First-principles data

Calculations on a sheet of Pt2Se3Te (C2/m) (1 layer) with HSE06 (remark: doubtful: this k-mesh is coarse for a metal) yield an electron affinity of 4.14 eV.
Calculations on a sheet of V2Pt3S3Se7 with PBEsol (remark: doubtful) yield an electron affinity of 4.89 eV.
With HISS, we obtain for the (0 1 0) surface plane of IrP2 (#14) (5.8 Å thick film) an electron affinity of 4.72 eV.
With HSE06, we obtain for the (0 1 0) surface plane of GeN2OTi (#9) (9.0 Å thick film) an electron affinity of 2.85 eV.